Calculated properties

| crystal | symmetry | case | method | remark | result |
|---|---|---|---|---|---|
| TiNbCN (11-20) | No. 160 | 9.3 Å thick layer | optB86b-vdW | doubtful: it includes the strain energy of another functional's geometry | surface energy σ 3.17 J/m^2 |
| L12 Fe3Pd (111) | - | 8.6 Å thick layer | DFT (PBEsol) | - | computed band gap 0.00 eV |
| Bi3SbTe6 | No. 8 | nanosheet, number of layers: 1 | PBEsol+D3(BJ) | doubtful: it includes the strain energy of another functional's geometry | E_form -0.03 eV per atom |
| TiNiSi2 | Pmm2 | In substituting for Si (site 1 of 2), 1 in 16 | DFT (PBE) | - | electronic DOS in a window of about ±0.4 eV centered on the Fermi energy 0.542 states/eV per atom |
| hexagonal close-packed aluminium | - | - | DFT (PBEsol) | - | electronic DOS in a window of about ±0.2 eV centered on the Fermi energy 0.410 states/eV per atom; Fermi velocity averaged over the Fermi surface 15.05 10⁵ m/s |
| Fe3NiB2 | No. 42 | - | MACE-MPA-0 (machine-learned potential) | - | E_form -0.26 eV per atom |
| Sb2SeTe2 | R3m | neutral Te-on-Sb antisite (next to 6 Te), 35-atom cell, from the pure elements | PBE+D3(BJ) | - | defect formation enthalpy ΔH_f 0.93 eV |
| Zn2CdHg3Te6 | No. 8 | - | r2SCAN meta-GGA | - | D_calc 6.751 g/cc; average nearest-neighbor distance 2.731 Å; unit cell dimension a 7.829 Å; cell parameter along the b axis 13.56 Å; unit cell dimension c 7.460 Å; lattice angle β of the conventional cell 90.02 deg |
| Mg2AgZn | No. 225 | - | PET-OMat-S (machine-learned potential) | - | V/N 18.2 Å³ per atom |
| Al6SiGe | No. 187 | - | TPSS | - | E_form 0.11 eV per atom |
| L12 MnPt3 (111) | - | 6.7 Å thick layer | DFT (PBEsol) | - | work function Φ 5.39 eV |
| disodium sulfide (010) | No. 62 | 6.5 Å thick layer | DFT (PBE) | - | ionization potential 4.12 eV |